DFT results

compound & symmetry & system & functional & remark & CBM depth below vacuum [eV] & measured \\
\hline
Hf3ZrSe8 & - & sheet & GGA-PBE & - & 5.02 & - \\
Cs$_{4}$RbF$_{5}$ & No. 12 & (010) slab, 6.4 Å film & GGA-PBE & - & 1.05 & - \\
InGaSe$_{2}$ & No. 160 & atomically thin sheet, 4 layers & PBE+D3(BJ) & doubtful & 5.06 & - \\
AlBN2 & Pmc21 & (010) surface, 10.0 Å film & HSE06@PBE & - & 2.84 & - \\
SrMg$_{2}$N$_{2}$ & No. 164 & (11$\bar{2}$0) slab, 3.6 Å film & PBE+D3(BJ) & - & 1.87 & - \\
MoW$_{3}$S$_{8}$ & No. 160 & atomically thin sheet, 2 layers & PBE0@PBE & - & 3.35 & - \\
Lu$_{4}$S$_{5}$O & No. 5 & (100) slab, 4.9 Å film & r²SCAN & - & 3.01 & - \\
Cs2AgGaF6(110) slab & Fm-3m & 12.7 Å film & GGA-PBE & - & 3.73 & - \\
LaTaO$_{4}$ & No. 13 & (010) slab, 11.3 Å film & vdW-DF-C09 & - & 2.92 & - \\
CdSnO$_{3}$ & - & slab model of the (0001) surface, about 15 Å thick (on the ordered crystal's own axes), with Sr for the outermost Cd & WC & - & 1.53 & - \\
In$_{2}$AsSb & No. 31 & (100) slab, 9.1 Å film & rev-vdW-DF2 & - & 4.23 & - \\
β-Si$_{3}$N$_{4}$ & - & (0001) slab, 4.4 Å film & HSE06@PBE & - & 4.13 & Si3N4 (amorphous): electron affinity = 2.1 eV \\
Bi4S3Te3 & Cm & sheet, 1 layer & HSEsol & doubtful & 4.29 & - \\
YNbO$_{4}$ & No. 13 & (001) slab, 7.9 Å film & LDA & - & 3.84 & - \\
β-Ag2Te & P21/c & (010) surface, 4.4 Å film & r²SCAN & - & 3.84 & - \\
cubic CsO4Cl & F-43m & (001) surface, 8.1 Å film & revTPSS & - & 1.10 & - \\
InGaAsP & No. 26 & (010) slab, 7.2 Å film & AM05 & - & 3.65 & - \\
MgZn$_{3}$O$_{4}$ & No. 156 & (11$\bar{2}$0) slab, 8.1 Å film & GGA-PBEsol & - & 4.19 & - \\
Sb$_{8}$Se$_{6}$Te$_{5}$S & - & atomically thin sheet & GGA-PBE & doubtful & 3.97 & - \\
Na$_{4}$ZrCO$_{6}$ & No. 5 & (100) slab, 4.7 Å film & PBE0@PBE & - & 1.15 & - \\
MnBiSbTe$_{4}$ & No. 160 & atomically thin sheet, 2 layers & SCAN & - & 4.10 & - \\
PtSSe & No. 11 & atomically thin sheet, 1 layer & vdW-DF-cx & - & 4.54 & - \\
wurtzite ZnTe & No. 186 & (11$\bar{2}$0) slab, 8.7 Å film & TPSS & - & 3.24 & ZnTe (zincblende, F-43m): electron affinity = 3.53 eV (300 K) \\
CdSnAs$_{2}$ & No. 166 & (11$\bar{2}$0) slab, 4.0 Å film & LDA & - & 4.06 & CdSnAs2 (I-42d): electron affinity = 4.9 eV \\